Q: What does r²SCAN+rVV10 give for Al/Ta co-doped tetragonal ZrO2 (P42/nmc) with 3.12% Al and 3.12% Ta on the cation sites (zero pressure, one Zr30AlTaO64 SQS)?
A: The theoretical density is 6.155 g/cm^3 and the effective polar phonon frequency ω_eff is 197 cm-1.

Task: estimate the r²SCAN+rVV10 result for the reaction thiophene → C4H4S* (with its ring open) on clean W(110) surface (1.13 nm² supercell) (remark: this method missed its lab check on barriers; the saddle may be that of another motion).
Answer: reaction barrier from the adsorbed state 0.08 eV and TS energy relative to separated reactants -3.00 eV

Task: estimate the r²SCAN+rVV10 result for a fully strained (unrelaxed in-plane) epitaxial Rh layer on Zn(0001) (remark: this method missed its lab check on wetting).
Answer: film growth energy per atom for ML 1 with unstrained bulk metal as the reference (negative sign = wetting) 0.48 eV, formation energy per atom of monolayer 2 relative to the unstrained bulk metal 0.25 eV, formation energy per atom of monolayer 3 relative to the unstrained bulk metal 0.02 eV, change in surface energy on adding the first monolayer, relative to the bulk metal 1.32 J m-2, adsorption energy per atom of the first monolayer, free-atom reference (positive = exothermic) 5.31 eV and energy per atom to bury the first monolayer beneath the top substrate layer -0.75 eV

Task: estimate the r²SCAN+rVV10 result for the reaction O-H* + SiMe3(NMe2) → O-SiMe3* + HNMe2 (SiMe3(NMe2) = (dimethylamino)trimethylsilane) on β-Si3N4(0001) with 6.0 × 10¹⁴ cm⁻² OH and 6.0 × 10¹⁴ cm⁻² NH (1.50 nm² supercell) (remark: not checked against measurements; the slab has a lower form).
Answer: reaction energy before product desorption, relative to the separated reactants -1.50 eV, reaction energy from the separated reactants to the separated products -0.99 eV and energy required to desorb the gaseous product 0.51 eV